DFT results

Compound & Space group & Functional & Bulk modulus B0 [GPa] \\
\hline
monoclinic Cu2ZnSnTe3Se & Cm & r²SCAN & 54 \\
monoclinic CuSn2As3 & Cc & PBEsol & 63 \\